N substituting for O (N_O) (site 1 of 2) in hexagonal KO (P-62m) (sublattice concentration 1/18) was studied in DFT (PBE), where its unit-cell edge length a equals 7.150 angstrom, its unit-cell parameter c equals 5.152 angstrom, its avg. dopant–NN distance equals 1.404 angstrom and its relative change in volume per atom equals 0.789 %. Within PET-OMat-S (machine-learned potential), monoclinic ordered TaAs0.25P0.75 (C2) is found to have an atomic volume of 16.3 Å3/atom. Within RPBE, a (11-20) thin film of GeTe (ca. 10 Å thick) is found to have an ionization potential of 4.60 eV. Within DFT (PBE), the (110) facet of tetragonal Zr2CN (P4/mmm) (slab thickness = 9.3 Å) is found to have a surface formation energy of 1.41 J m-2. Within DFT (PBEsol), cubic ordered CaTe0.25Se0.75 (Pm-3m) is found to have a formation energy of -1.91 eV atom⁻¹. Within PBE+D3(BJ), monoclinic W2MoS5Se (Cm) is found to have a calculated electronic band gap of 0.85 eV. orthorhombic InAlAsSb (Pmn21) was studied in DFT-LDA, where its atomic volume equals 27.6 Å3/atom. Ga substituting for Co (Ga_Co) (site 3 of 3) in orthorhombic Co3NiB2 (Cmmm) (sublattice concentration 1/18) was studied in DFT (PBEsol), where its N(E) within ~0.4 eV of EF equals 0.933 states/eV per atom, its spin polarization ratio near the Fermi energy equals -32.18 %, its net spin magnetic moment per cell equals 12.19 μB and its maximum site-projected spin moment equals 0.961 μB. Within PET-OMat-S (machine-learned potential), monoclinic ZnHg3Cd4Te8 (C2) is found to have a bulk modulus B0 of 34 GPa. Neutral antisite W on the S sublattice (W_S) in 2H-WS2 (24 atoms/cell) was studied in DFT (r2SCAN), where its net spin magnetic moment per cell equals 2 μB and its maximum site-projected spin moment equals 1.696 μB. CoMnAs2 (Pmn21) was studied in DFT-LDA (remark: doubtful: it includes the strain energy of another functional's geometry), where its formation energy equals -0.23 eV atom⁻¹. Within SevenNet-0 (machine-learned potential), Cd4SnSiO8 (C2/m) is found to have a bulk modulus B0 of 129 GPa. Within HSE06@PBE, orthorhombic ordered Ge0.5Sn0.5O2 (Cmmm) is found to have a calculated electronic band gap of 2.35 eV. monoclinic Al6P2As3Sb (Cm) was studied in DFT (PBE), where its atomic volume equals 23.5 Å3/atom. orthorhombic HfTiZr2O8 (C222) was studied in DFT (PBE) (remark: doubtful: the cell and its end members may not have kept one structure), where its mixing enthalpy with respect to I-4m2 HfZrO4 and I-4m2 TiZrO4 equals 3.347 meV/atom. Within hybrid DFT (HSE06), hexagonal CsRbMg2Cl6 (P-6m2) (remark: doubtful: it includes the strain energy of another functional's geometry) is found to have a mixing enthalpy with respect to P63/mmc CsMgCl3 and P63/mmc RbMgCl3 of 1.637 meV/atom. Within DFT (r2SCAN), a neutral vacancy on the Ge sublattice (V_Ge) (site 2 of 7) in trigonal SnGe7Si4 (P3m1) (36-atom simulation cell, with respect to the elemental phases) (remark: doubtful: it includes the strain energy of another functional's geometry) is found to have a formation energy E_f of 1.03 eV. Within SevenNet-l3i5 (machine-learned potential), Pd substituting for Ni (Pd_Ni) (site 2 of 3) in tetragonal Ni3CuAl4 (P4/mmm) (sublattice concentration 1/12) (remark: doubtful: it relaxed to a cell whose proportions differ from the given one's by over 8%) is found to have a substitution energy of -0.30 eV. Within DFT (PBEsol), the (101) facet of tetragonal EuCo2As2 (I4/mmm) (slab thickness = 7.4 Å) is found to have a surface formation energy of 1.24 J m-2. alpha-Ta5Si3 was studied in DFT-LDA, where its N(E) within ~0.4 eV of EF equals 0.361 states/eV per atom. monoclinic Mg2ZnSi3N6 (Cm) was studied in PBE+D3(BJ), where its atomic volume equals 10.7 Å3/atom. monoclinic In3Ga3P3SbAs2 (Cm) was studied in DFT (PBEsol), where its As–neighbour distance averaged over the 4 closest atoms equals 2.557 angstrom and its Sb–neighbour distance averaged over the 4 closest atoms equals 2.691 angstrom. Substitutional N (N_C) in 3R graphite (C) (sublattice concentration 1/32) was studied in MACE-MPA-0 (machine-learned potential) (remark: doubtful: it includes the strain energy of another functional's geometry), where its substitution energy equals 0.79 eV. Within PBE+D3(BJ), an atomically thin sheet of 3R-NbS2 (layer count 3) is found to have an average nearest-neighbor distance of 2.467 angstrom, a separation of the outermost nuclei along the surface normal of 14.99 angstrom and an average interlayer spacing of 5.926 angstrom. Neutral antisite In on the Al sublattice (In_Al) (6-fold site) in monoclinic InGaAl2O6 (Cm) (30-atom simulation cell, with respect to the elemental phases) was studied in WC (remark: doubtful: it includes the strain energy of another functional's geometry), where its formation energy E_f equals 3.36 eV. Within DFT (r2SCAN), the (100) surface of TiTaAl4 (P2/m) (12.1 Å film) is found to have a N(E) within ~0.2 eV of EF of 0.408 states/eV per atom. Within PBE+D4, Ga substituting for Li (Ga_Li) in trigonal LiAg2 (P-3m1) (sublattice concentration 1/9) (remark: doubtful: it includes the strain energy of another functional's geometry) is found to have a substitution energy of -0.35 eV. tetragonal Sn3PbSeS3 (P4/mmm) was studied in PET-OMat-S (machine-learned potential) (remark: doubtful: the cell and its end members may not have kept one structure), where its mixing enthalpy with respect to Pm-3m Sn3PbSe4 and Pm-3m Sn3PbS4 equals 12.95 meV/atom. Within DFT (PBE), In substituting for Mo (In_Mo) in a sheet of ordered W0.5Mo0.5S2 (doped with 25% indium, biaxially strained in-plane by +1%) is found to have a maximum site-projected spin moment of 0.195 μB. Within DFT (PBEsol), Hf substituting for Zr (Hf_Zr) in D019 ZrNi3 (P63/mmc) (x_Hf = 25%) is found to have a N(E) within ~0.4 eV of EF of 0.344 states/eV per atom. Br substituting for S (Br_S) in pyrite-type CuS2 (sublattice concentration 1/16) was studied in DFT (r2SCAN) (remark: doubtful: it includes the strain energy of another functional's geometry), where its substitution energy equals 0.86 eV. The (010) surface of CaSb2 (P21/m) (6.4 Å film) was studied in PW91, where its work function φ equals 4.09 eV.